Calculated properties

[HSE06 on r2SCAN geometries] a-InGaZnO₄ model prepared by cooling at 3 K/ps, Zn atom (bonded to 4 O; 3.68 Å from the defect) at an O vacancy (charge +2; the missing O was bonded to 3 In and 1 Zn; nearest metals In at 2.2 Å, In at 2.3 Å, In at 2.6 Å, Zn at 2.7 Å and Ga at 3.1 Å) (remark: such values missed their lab check; a learned potential made the glass): QCC C_Q for Zn-67 = 17.7 MHz